Task: estimate the r2SCAN+U result for Ce4UO10 [I4/m].
Answer: average Bader volume per Ce atom 15.3 Å^3, average Bader volume per U atom 14.8 Å^3 and average Bader volume per O atom 12.6 Å^3